crystal	case	method	smallest bonded Zr–O distance [angstrom]	longest Zr–O bond length [angstrom]	length of the Zr-Cl bond to the adsorbed species [angstrom]
clean m-ZrO₂(-111)	surface Zr atom (bonded to 6 O, and to Cl of the adsorbate; 1.1 Å below the adsorbate-free surface's top heavy atom; one of 2 alike) beside intact adsorbed TaCl5, adsorption density 0.75 nm⁻²	r2SCAN+rVV10	2.08	2.25	2.72